Simulation summary

Formula	Symmetry	Theory	Result
C5H4N4O	P21/c	r²SCAN + spin-orbit coupling	hole-band spin splitting 0.00 meV; α (VB spin splitting) 0.00 eV Å; magnitude of the conduction-band spin splitting 0.00 meV; spin-splitting strength α in the conduction band 0.00 eV Å
BaRu4Sn6	I-42m	r2SCAN	worst-axis ρ_0λ 92.1 ×10⁻¹⁶ Ω m²
Np2BrF6	C2/m	r²SCAN+U	Np atomic magnetic moment μ(Np) 3.05 Bohr magnetons; Br atomic magnetic moment μ(Br) -0.06 Bohr magnetons
Mg6In5Sb	P2/m	r2SCAN	modulus of rigidity (G) 15.3 GPa; E-modulus 41.4 GPa; Poisson's coefficient ν 0.35; calculated density 5.07 g/cm³; hydrostatic bulk modulus 46.7 GPa; universal elastic anisotropy index 0.24